DFT results

At the HSE06 ΔSCF on r2SCAN geometries level, Ge on La's site next to Hf on La's site in hexagonal La2O3 in P-3m1 (charge +2, atom: Ge with 4 O at 1.76 to 1.81 Å, part of the defect) (remark: such values missed their lab check) shows a Ge 2p BE shift referenced to the germanium-on-lanthanum defect with charge +1 of 0.02 eV.
At the HSE06 ΔSCF on r2SCAN geometries level, Ge on C's site next to Mg on C's site in C in Fd-3m (charge 0, atom: Ge with 6 C at 1.86 to 2.33 Å and 1 Mg at 2.22 Å, part of the defect) (remark: such values missed their lab check; one k-point can split like atoms by about 0.3 eV) shows a Ge 2p BE shift referenced to the germanium-on-carbon defect with charge 0 of 0.00 eV.
At the HSE06 ΔSCF level, a Ge atom (bonded to 3 Si at 2.38 to 2.42 Å and 1 Ge at 2.43 Å; 3.8 Å from the defect's centre; 0.7 Å into the Si0.5Ge0.5 from the interface) at a Ge vacancy (charge -1; spin moment 1 μB; 3.5 Å into the Si0.5Ge0.5 from the interface) in a stack of pseudomorphic Si0.5Ge0.5 on Si(001) (remark: atoms' shifts narrowly missed their lab check; one small model of the interface; the mean of any spin-split line) shows a Ge 2p binding energy shift with respect to the same atom without the defect of -0.33 eV.
According to r2SCAN ΔSCF on HSE06 geometries, a Ge atom (bonded to 1 P at 2.40 Å and 3 Ge at 2.44 to 2.47 Å; bonded to the added P; 1.9 Å into the Ge from the interface) at a Ge dangling bond (backed by two Ge and one O) with P in place of the Ge (charge 0; 0.3 Å into the Ge from the interface) in a stack of Ge(001)–HfO2 interface (remark: atoms' shifts narrowly missed their lab check; one small model of the interface; includes a wider rearrangement of the stack) has a Ge 2p binding energy minus its mean over interior atoms of the germanium without the defect of -0.07 eV.
According to HSE06 ΔSCF, a Ge atom (bonded to 3 Si at 2.34 to 2.38 Å and 1 Ge at 2.42 Å; 2.4 Å from the defect's centre; 4.8 Å into the Si0.75Ge0.25 from the interface) at a Si vacancy (charge -1; spin moment 1 μB; 3.4 Å into the Si0.75Ge0.25 from the interface) in a stack of SiO2 on Si0.75Ge0.25(001) strained to Si (remark: atoms' shifts narrowly missed their lab check; one small model of the interface; the alloy is an ordered stand-in; the mean of any spin-split line; atoms move off their sites; a bond of the stack has broken; the defect has rebonded away from its first site) has a Ge 2p binding energy shift with respect to the same atom without the defect of -0.45 eV.